First-principles data

| Compound | Space group | System | Method | Remark | Result |
|---|---|---|---|---|---|
| Ca5AuZn4 | P4/mmm, tetragonal | (110) surface, d_slab = 7.6 Å | DFT-HSE06 | - | E_vac − EF 3.0 eV |
| Ba2Pd6AuB | R-3m, rhombohedral | Pd-site Ag, 1 out of 24 | DFT-r2SCAN | - | density of states within about 0.4 eV of the Fermi energy 0.271 states/eV per atom |
| Sn2GeSi3N8 | Cc | - | DFT-HSE06 | - | enthalpy of mixing ΔH_mix from the Cc end members Ge3Si3N8 and Sn3Si3N8 -25.66 meV per atom |
| La4Pt | I4/m, tetragonal | Pt-site Ag, 1 out of 5 | SOGGA | - | substitution energy E_sub 1.5 eV |
| Ca3UO6 | R-3 | neutral U vacancy (site 1 of 2), 40-atom cell, from the pure elements | MACE-MPA-0 (machine-learned potential) | - | formation energy 20.6 eV |
| Mg3Pd2Ag3 | P-62m, hexagonal | (10-10) surface, d_slab = 18.8 Å | DFT-r2SCAN | - | avg. NN distance rNN 2.731 Å; extent of the slab's atomic coordinates along the surface normal 17.30 Å; min. internuclear distance 2.634 Å |
| Be2Hg5Te7 | Cm | - | DFT-r2SCAN | - | unit-cell parameter a 7.727 Å; unit-cell parameter b 4.461 Å; cell length c 25.99 Å |
| SrCaNI | P6_3mc, hexagonal | neutral N vacancy defect, 32-atom host supercell | DFT-HSE06 | doubtful: the run may have ended in a false, metastable or unconverged electronic or spin state | calculated largest gap near EF 1.157 eV; calculated gap between the highest occupied and lowest unoccupied levels 0.000 eV; total magnetic moment per cell 0.500 Bohr magnetons; largest local spin magnetic moment μ_spin 0.027 Bohr magnetons |